We ran r2SCAN on BaPtInSn2 in Imm2 and found that its average Bader volume of Ba is 27.4 Å3, its average Bader volume of Pt is 28.5 Å3, its average Bader volume of In is 23.9 Å3 and its average Bader volume of Sn is 27.9 Å3.

We ran r2SCAN on Sc6IrAg5 in Immm and found that its density of states at the Fermi energy is 0.69 per eV per atom.